When CuAl (Pm-3m) (+2.4% biaxial strain in the (001) plane, other dimensions held) is calculated with rSCAN, the DOS within ~0.2 eV of EF is 0.316 states/eV per atom, the avg. Fermi velocity vF is 9.076 10⁵ m/s and the mean in-plane stress σ∥ (positive = tensile) is 4.854 GPa.
When MgCuZnCdSe₄ (I-4) is calculated with r²SCAN, the DOS within ~0.2 eV of EF is 0.692 states/eV per atom.